DFT results

Within HSE06 ΔSCF on r2SCAN+rVV10 geometries, a C atom (in a molecule with no bond to the surface; bonded to H and 2 N; C-N 1.33 Å) of intact adsorbed 1,2,4-triazole on hydroxylated α-cristobalite SiO2(101) (single silanols, 4.9 OH/nm²) (coverage 0.61 per nm²) (remark: its lab check passed, but had no case like this) is found to have a C 1s BE (vs. E_vac of the adsorbate-free surface, one-point calibration to experiment) of 293.08 eV.
A C atom (bonded to H, 2 C and Ru, and to Ru of the surface; one of 2 alike) of intact adsorbed Ru(EtCp)2 on adsorbate-free Ru (0001) facet (coverage 0.99 per nm²) was studied in PBEsol ΔSCF on r2SCAN+rVV10 geometries (remark: its lab check passed, but had no case like this; at best metastable, as a reacted form is lower), where its C 1s core-level binding energy relative to E_F (calibrated against one experimental peak) equals 284.95 eV.